Computed values

1. Mn<sub>6</sub>(PO<sub>4</sub>)<sub>4</sub>·H<sub>2</sub>O [Cc, No. 9]: r2SCAN+U E<sub>f</sub> -2.30 eV per atom
2. C<sub>2</sub>H<sub>6</sub>AlF<sub>4</sub>N<sub>5</sub> [Fdd2, No. 43]: r2SCAN+rVV10 E<sub>f</sub> -1.19 eV per atom
3. Sc<sub>5</sub>NiGa<sub>4</sub> [P4/mmm, No. 123]: r²SCAN E<sub>f</sub> -0.61 eV per atom
4. TlAt<sub>5</sub> [Cm, No. 8]: r2SCAN+rVV10 E<sub>f</sub> -0.14 eV per atom
5. Cs3Tl2NpBr9 [P-3m1]: r2SCAN+rVV10 E<sub>f</sub> -1.61 eV per atom
6. Y<sub>2</sub>Ir<sub>4</sub>InSi<sub>3</sub> [P-4m2, No. 115]: r²SCAN E<sub>f</sub> -0.96 eV per atom
7. LaTaPt<sub>2</sub>Sn<sub>2</sub> [Pmn2<sub>1</sub>, No. 31]: r²SCAN E<sub>f</sub> -0.84 eV per atom
8. KCdBr<sub>2</sub>Cl [P2<sub>1</sub>/m, No. 11]: r2SCAN+rVV10 E<sub>f</sub> -1.53 eV per atom